Computed values

* wurtzite ZnO with aluminum substituted on 8.33% of cation sites and a compensating cation-vacancy concentration of 4.17% of cation sites, zero stress, one Zn₄₂Al₄O₄₈ special quasirandom structure (SQS), single-domain: r²SCAN (remark: not checked against measurements) C11 194 GPa, C12 113 GPa, C13 99 GPa, C33 199 GPa, C44 38 GPa
* polar orthorhombic (Pca21) HfO2 with Sc on 6.25% of the cation sites and compensating vacancies on 1.56% of the O sites, (111) film at +3% biaxial strain, one quasi-random Hf30Sc2O63 cell, single domain, axis 1 the long one and 3 along the polarization as counted from fluorite: r²SCAN+rVV10 (remark: not checked against measurements) C11 231 GPa, C22 367 GPa, C33 374 GPa, C23 101 GPa, C13 47 GPa, C12 72 GPa
* wurtzite GaN with Mg on 16.7% of the cation sites and Zr on 16.7% of the cation sites, stress-free, one quasi-random Ga32Mg8Zr8N48 cell, single domain: r²SCAN (remark: not checked against measurements) C11 280 GPa, C12 128 GPa, C13 108 GPa, C33 246 GPa, C44 78 GPa
* polar orthorhombic (Pca21) HfO2 with Gd on 12.5% of the cation sites and Ta on 12.5% of the cation sites, stress-free, one quasi-random Hf24Gd4Ta4O64 cell, single domain, axis 1 the long one and 3 along the polarization as counted from fluorite: LDA (remark: not checked against measurements) C11 392 GPa, C22 397 GPa, C33 366 GPa, C23 136 GPa, C13 126 GPa, C12 164 GPa
* polar orthorhombic (Pca21) HfO2 with Bi on 12.5% of the cation sites and compensating vacancies on 3.12% of the O sites, stress-free, one quasi-random Hf28Bi4O62 cell, single domain, axis 1 the long one and 3 along the polarization as counted from fluorite: PBEsol (remark: not checked against measurements) C11 287 GPa, C22 321 GPa, C33 322 GPa, C23 114 GPa, C13 94 GPa, C12 121 GPa
* wurtzite Al0.75Sc0.25N with Mg on 8.33% of the cation sites and Zr on 8.33% of the cation sites, stress-free, one quasi-random Al28Sc12Zr4Mg4N48 cell, single domain: LDA (remark: not checked against measurements) C11 292 GPa, C12 156 GPa, C13 140 GPa, C33 161 GPa, C44 99 GPa
* wurtzite GaN co-doped with Ca (16.7% of cation sites) and Sn (16.7% of cation sites), zero stress, one Ga₃₂Ca₈Sn₈N₄₈ special quasirandom structure (SQS), single-domain: r²SCAN (remark: not checked against measurements) C11 254 GPa, C12 113 GPa, C13 96 GPa, C33 252 GPa, C44 67 GPa
* wurtzite AlN co-doped with Zn (25% of cation sites) and Ge (25% of cation sites), zero stress, one Al₂₄Zn₁₂Ge₁₂N₄₈ special quasirandom structure (SQS), single-domain: PBEsol (remark: not checked against measurements) C11 330 GPa, C12 125 GPa, C13 98 GPa, C33 357 GPa, C44 89 GPa
* wurtzite AlN co-doped with Mg (8.33% of cation sites) and Hf (8.33% of cation sites), (0001) film, equibiaxial strain +3%, one SQS realization (Al₄₀Mg₄Hf₄N₄₈), single polarization domain: LDA (remark: not checked against measurements) C11 309 GPa, C12 114 GPa, C13 121 GPa, C33 193 GPa, C44 120 GPa
* polar orthorhombic (Pca21) HfO2 with C on 6.25% of the cation sites, stress-free, one quasi-random Hf30C2O64 cell, single domain, axis 1 the long one and 3 along the polarization as counted from fluorite: LDA (remark: not checked against measurements) C11 387 GPa, C22 378 GPa, C33 392 GPa, C23 134 GPa, C13 131 GPa, C12 148 GPa
* wurtzite GaN with Mg on 8.33% of the cation sites and Hf on 8.33% of the cation sites, (0001) film at -2% biaxial strain, one quasi-random Ga40Mg4Hf4N48 cell, single domain: LDA (remark: not checked against measurements) C11 351 GPa, C12 164 GPa, C13 120 GPa, C33 367 GPa, C44 78 GPa
* polar orthorhombic ZrO₂ (space group 29) with cation-site Cr at 18.8% and compensating O vacancies on 4.69% of the O sublattice, zero external stress, one Zr₂₆Cr₆O₆₁ SQS supercell, one domain, index 1 for the long axis and 3 for the polar axis, pointing along P relative to fluorite: PBEsol (remark: not checked against measurements) C11 258 GPa, C22 325 GPa, C33 308 GPa, C23 101 GPa, C13 81 GPa, C12 105 GPa
* polar orthorhombic Hf₀.₅Zr₀.₅O₂ (space group 29) with cation-site Ba at 3.12% and compensating O vacancies on 1.56% of the O sublattice, (001)-oriented film, ε = -2% (biaxial), one Zr₁₆Hf₁₅BaO₆₃ special quasirandom structure, monodomain, x1 along the long cell axis, x3 along P referenced to fluorite: r²SCAN (remark: not checked against measurements) C11 425 GPa, C22 371 GPa, C33 394 GPa, C23 137 GPa, C13 129 GPa, C12 179 GPa
* wurtzite Al₀.₆₇Sc₀.₃₃N with silicon substituted on 6.25% of cation sites and a compensating cation-vacancy concentration of 2.08% of cation sites, zero stress, one Al₂₈Sc₁₆Si₃N₄₈ special quasirandom structure (SQS), single-domain: r²SCAN (remark: not checked against measurements) C11 303 GPa, C12 140 GPa, C13 122 GPa, C33 207 GPa, C44 93 GPa
* polar orthorhombic (Pca21) Hf₀.₅Zr₀.₅O₂ with Y on 12.5% of the cation sites and Nb on 12.5% of the cation sites, zero external stress, one Hf₁₂Zr₁₂Y₄Nb₄O₆₄ SQS supercell, one domain, index 1 for the long axis and 3 for the polar axis, pointing along P relative to fluorite: r²SCAN+rVV10 (remark: not checked against measurements) C11 340 GPa, C22 375 GPa, C33 360 GPa, C23 120 GPa, C13 97 GPa, C12 130 GPa
* Ga-substituted wurtzite Al₀.₇₅Sc₀.₂₅N (16.7% cation-site substitution), zero stress, one Al₂₈Sc₁₂Ga₈N₄₈ special quasirandom structure (SQS), single-domain: r²SCAN (remark: not checked against measurements) C11 324 GPa, C12 144 GPa, C13 124 GPa, C33 262 GPa, C44 100 GPa
* polar orthorhombic (Pca21) Hf0.5Zr0.5O2 with La on 12.5% of the cation sites and Nb on 12.5% of the cation sites, stress-free, one quasi-random Hf12Zr12La4Nb4O64 cell, single domain, axis 1 the long one and 3 along the polarization as counted from fluorite: PBEsol (remark: not checked against measurements; linear only in small strains) C11 210 GPa, C22 331 GPa, C33 264 GPa, C23 101 GPa, C13 37 GPa, C12 89 GPa
* wurtzite GaN with B on 4.17% of the cation sites, (0001) film at +1% biaxial strain, one quasi-random Ga46B2N48 cell, single domain: r²SCAN+rVV10 (remark: not checked against measurements) C11 355 GPa, C12 122 GPa, C13 96 GPa, C33 393 GPa, C44 102 GPa
* wurtzite GaN co-doped with Li (8.33% of cation sites) and P (8.33% of cation sites), zero stress, one Ga₄₀Li₄P₄N₄₈ special quasirandom structure (SQS), single-domain: r²SCAN+rVV10 (remark: not checked against measurements) C11 317 GPa, C12 119 GPa, C13 89 GPa, C33 322 GPa, C44 85 GPa
* Gd-substituted wurtzite GaN (41.7% cation-site substitution), zero stress, one Ga₂₈Gd₂₀N₄₈ special quasirandom structure (SQS), single-domain: r²SCAN (remark: not checked against measurements) C11 199 GPa, C12 110 GPa, C13 111 GPa, C33 196 GPa, C44 51 GPa
* Pca2_1 HfO₂:(Y,Sc) with 6.25% Y and 6.25% Sc on the cation sublattice and 3.12% charge-compensating V_O on the O sublattice, zero external stress, one Hf₂₈Y₂Sc₂O₆₂ SQS supercell, one domain, index 1 for the long axis and 3 for the polar axis, pointing along P relative to fluorite: HSE06 (remark: not checked against measurements) C11 354 GPa, C22 390 GPa, C33 399 GPa, C23 129 GPa, C13 108 GPa, C12 138 GPa
* Pca2_1 ZrO₂:(Gd,Ge) with 12.5% Gd and 6.25% Ge on the cation sublattice and 3.12% charge-compensating V_O on the O sublattice, zero external stress, one Zr₂₆Gd₄Ge₂O₆₂ SQS supercell, one domain, index 1 for the long axis and 3 for the polar axis, pointing along P relative to fluorite: LDA (remark: not checked against measurements; the polar phase is strongly distorted) C11 331 GPa, C22 375 GPa, C33 348 GPa, C23 125 GPa, C13 111 GPa, C12 133 GPa
* Be-substituted wurtzite AlN, 18.8% on cation sites, with 6.25% of N sites vacant to compensate, zero stress, one Al₃₉Be₉N₄₅ special quasirandom structure (SQS), single-domain: r²SCAN+rVV10 (remark: not checked against measurements) C11 345 GPa, C12 127 GPa, C13 103 GPa, C33 324 GPa, C44 105 GPa
* wurtzite Al₀.₇₅Sc₀.₂₅N co-doped with Zn on 4.17% of cation sites and O on 4.17% of anion sites, zero stress, one Al₃₄Sc₁₂Zn₂N₄₆O₂ special quasirandom structure (SQS), single-domain: r²SCAN (remark: not checked against measurements) C11 319 GPa, C12 141 GPa, C13 125 GPa, C33 249 GPa, C44 101 GPa
* wurtzite AlN co-doped with Mg (16.7% of cation sites) and V (8.33% of cation sites), zero stress, one Al₃₆Mg₈V₄N₄₈ special quasirandom structure (SQS), single-domain: r²SCAN+rVV10 (remark: not checked against measurements) C11 345 GPa, C12 134 GPa, C13 111 GPa, C33 299 GPa, C44 104 GPa
* polar orthorhombic (Pca21) Hf0.5Zr0.5O2 with Sc on 6.25% of the cation sites and compensating vacancies on 1.56% of the O sites, (001) film at -3% biaxial strain, one quasi-random Hf15Zr15Sc2O63 cell, single domain, axis 1 the long one and 3 along the polarization as counted from fluorite: PBEsol (remark: not checked against measurements) C11 446 GPa, C22 386 GPa, C33 423 GPa, C23 161 GPa, C13 148 GPa, C12 217 GPa
* polar orthorhombic ZrO₂ (space group 29) with cation-site Mg at 6.25% and compensating O vacancies on 3.12% of the O sublattice, zero external stress, one Zr₃₀Mg₂O₆₂ SQS supercell, one domain, index 1 for the long axis and 3 for the polar axis, pointing along P relative to fluorite: r²SCAN+rVV10 (remark: not checked against measurements) C11 317 GPa, C22 377 GPa, C33 379 GPa, C23 129 GPa, C13 96 GPa, C12 135 GPa
* Pca2_1 ZrO₂:(La,Ti) with 12.5% La and 6.25% Ti on the cation sublattice and 3.12% charge-compensating V_O on the O sublattice, zero external stress, one Zr₂₆La₄Ti₂O₆₂ SQS supercell, one domain, index 1 for the long axis and 3 for the polar axis, pointing along P relative to fluorite: r²SCAN+rVV10 (remark: not checked against measurements; the polar phase is strongly distorted) C11 287 GPa, C22 359 GPa, C33 348 GPa, C23 127 GPa, C13 95 GPa, C12 135 GPa
* wurtzite Al₀.₆₇Sc₀.₃₃N co-doped with Ca (4.17% of cation sites) and Si (4.17% of cation sites), zero stress, one Al₂₈Sc₁₆Si₂Ca₂N₄₈ special quasirandom structure (SQS), single-domain: LDA (remark: not checked against measurements) C11 289 GPa, C12 151 GPa, C13 139 GPa, C33 190 GPa, C44 93 GPa
* wurtzite AlN co-doped with In (12.5% of cation sites) and Y (12.5% of cation sites), zero stress, one Al₃₆In₆Y₆N₄₈ special quasirandom structure (SQS), single-domain: LDA (remark: not checked against measurements) C11 307 GPa, C12 137 GPa, C13 120 GPa, C33 284 GPa, C44 86 GPa
* polar orthorhombic (Pca21) HfO2 with Y on 6.25% of the cation sites and compensating vacancies on 1.56% of the O sites, (111) film at -3% biaxial strain, one quasi-random Hf30Y2O63 cell, single domain, axis 1 the long one and 3 along the polarization as counted from fluorite: LDA (remark: not checked against measurements) C11 454 GPa, C22 420 GPa, C33 396 GPa, C23 151 GPa, C13 172 GPa, C12 209 GPa
* polar orthorhombic (Pca21) HfO₂ with Sc on 6.25% of the cation sites and Nb on 6.25% of the cation sites, zero external stress, one Hf₂₈Sc₂Nb₂O₆₄ SQS supercell, one domain, index 1 for the long axis and 3 for the polar axis, pointing along P relative to fluorite: r²SCAN+rVV10 (remark: not checked against measurements) C11 397 GPa, C22 411 GPa, C33 401 GPa, C23 132 GPa, C13 113 GPa, C12 151 GPa